Within r2SCAN+rVV10//rev-vdW-DF2, the reaction TiCpCl3(g) + 11/6 (CH3)2NNH2(g) → TiN(s) + CpH(g) + 11/6 CH3NCH2(g) + 1/6 N2(g) + 3 HCl(g) + 1/2 NH3(g) (remark: this method missed its lab check, putting depositions too far uphill) is found to have an electronic reaction energy of 1.97 eV, a reaction free energy with each gas at 1 bar (200 °C) of -1.09 eV, a reaction free energy with each gas at 1 bar (300 °C) of -1.61 eV and a reaction free energy with each gas at 1 bar (400 °C) of -2.14 eV.